First-principles data

Task: estimate the r2SCAN+U result for orthorhombic triuranium octoxide (space group Cmmm, no. 65).
Answer: nearest neighbours (U–O) 2.07 Å

Task: estimate the r2SCAN meta-GGA result for orthorhombic Fe4Sc3P4 (space group Immm, no. 71).
Answer: log moment slope with log volume 1.97 and hydrostatic bulk modulus 95.6 GPa

Q: What does r2SCAN meta-GGA give for cubic EuK2IO6 (space group Fm-3m, no. 225)?
A: The quadrupole coupling size (I) is 2.75 MHz, the highest NQR line (I) is 0.826 MHz, the field gradient Vzz (O) is 14.3 ×10²¹ V/m², the field gradient's asymmetry (O) is 0.04, the quadrupole coupling size (O) is 8.88 MHz and the highest NQR line (O) is 2.66 MHz.

Q: What does HSE06 hybrid DFT give for orthorhombic TiLiCsSe3 (space group Cmcm, no. 63)?
A: The calculated least direct gap is 1.74 eV and the calculated band gap with spin-orbit coupling is 1.65 eV.